Calculated properties

* NiP₃O₉ (P1, triclinic): r²SCAN largest atomic moment 0.90 μB, magnetisation 0.06 T, lead of parallel spins over the best other order 2 meV per magnetic atom